## SrTiO3 in the amorphous state, reaction Ti-O + NH3 → Ti-NH2 + H-O of one molecule with one Ti-O bond, lowest located in a site search for this bond type
rev-vdW-DF2 on r2SCAN+rVV10 geometries results
remark: barely checked against measurements; a learned potential made the glass; probably about 0.2 eV too low, to judge by coupled cluster on molecules; the search is unsure in glasses with a metal; the attacked bond doesn't fully break
transition-state energy (relative to the free gas and the empty glass): 0.31 eV

## α-cristobalite SiO2(101) with 4.9 single silanols per nm², band of the bend of OH bonded to Si (the 3rd highest in wavenumber of 6 such; one mode per cell) at the reacting site before the step Si-O-H* + HfCl4 → Si-O-HfCl3* + HCl (earlier: SiCl4 binds at O-H and loses Cl as HCl, then H2O replaces the grafted group's Cl with OH, releasing HCl (three times)), 1.6 nm² cell
PBEsol results
remark: not checked against measurements; rough, from few k-points
infrared intensity (per cell, summed over both in-plane directions): 45 km/mol

## the reaction CH3CH2OH* → CH3CHOH* + H* on Ir(111) precovered with 7.8 Cl per nm², 1.03 nm² cell
harmonic transition-state theory on rev-vdW-DF2 results
remark: this method missed its lab check on clean surfaces' barriers; the search may have missed a lower arrangement of the layer; the barrier may be too low, as DFT didn't follow the whole path
log10 of the backward rate constant in s⁻¹ (300 °C, per site at unit coverages): 12.0
log10 of the reaction probability per collision from the gas (300 °C, if the layer doesn't block it): -6.6

## Ru(0001), with a full layer of H in fcc hollows, surface Ru atom (bonded to 2 H and 9 Ru, and to N of the adsorbate; 0.1 Å above the adsorbate-free surface's top heavy atom; one of 2 alike) beside intact adsorbed Al(NMe2)3, coverage 0.99 per nm²
RPBE ΔSCF on r2SCAN+rVV10 geometries results
remark: its lab check passed, but had no case like this; a bond of the surface opens
core-level Ru 3d5/2 binding energy (from the Fermi level, calibrated to one measured line): 279.89 eV
core-level Ru 3d5/2 binding-energy shift (relative to the substrate's own line): -0.10 eV